Calculated properties

Ge8Si5C3 (Cm), As substituting for Si (site 1 of 5), 1 in 15 / r2SCAN+SOC (remark: doubtful: it includes the strain energy of another functional's geometry) / substitution energy 0.6 eV
ZnVAlO₄ (zinc vanadium aluminum oxide) (Imma), neutral vanadium antisite on the Zn site, relative to the pure elements, supercell of 28 atoms / AM05 (remark: doubtful: it includes the strain energy of another functional's geometry) / formation energy 0.1 eV
B2 MnPd / PBEsol+DMFT (remark: not the ground state) / largest lasting moment of a d shell in the paramagnet 3.975 μB / largest instantaneous moment of a d shell 4.051 μB
La₂Rh₄CuSn₃ intermetallic (P4̄m2), neutral Sn vacancy (V_Sn) (4-fold site), 30 atoms per supercell / r2SCAN / mean outward shift of the defect site's first shell of neighbours -0.790 Å / largest shift of a host atom 0.800 Å
MgHg₂SSe₂(010) slab (Cmc2₁), 3.6 Å slab / PBEsol / electron affinity 4.0 eV
Ca₂RhF₈ (calcium rhodium fluoride) (C2/m) / HSE06 / largest spin moment on one atom 0.652 μB
MgY₂Te₄ (magnesium yttrium telluride) (C2/m), (010) facet, 6.4 Å slab / SCAN+rVV10 / electron affinity 3.7 eV
W₂Al₅ intermetallic (P4/mbm), neutral Al antisite on the W site (Al_W), 42-atom simulation cell, W-rich chemical potentials / rSCAN (remark: doubtful: it includes the strain energy of another functional's geometry) / formation energy 0.2 eV
SnGe₂SiTe₅S₃ (P1) / SCAN+rVV10 / mean electron effective mass 0.55 m_e
Mo₁₂RhPb₃ intermetallic (Fm3̄) / MACE-MPA-0 (machine-learned potential) / shear modulus (Hill average) 77.74 GPa / Young's modulus (Hill average) 210.6 GPa / highest zone-centre vibration of the computed cell 213.9 cm⁻¹ / energy of mixing from Mo3Rh and Mo3Pb in the Pm-3n structure -19.68 meV/atom / Poisson's ratio (Hill average) 0.354 / longitudinal speed of sound in a polycrystal 5.444 km/s
V₂Al₃ intermetallic (C2/m), neutral Al vacancy (Vac_Al) (12-fold site), 30 atoms per supercell / HSE06 / density of states within about 0.4 eV of the Fermi level 0.374 states/eV per atom
Rh₂NiSe₆ (rhodium nickel selenide) (P1̄) / MACE-MPA-0 (machine-learned potential) / volume 19 Å³/atom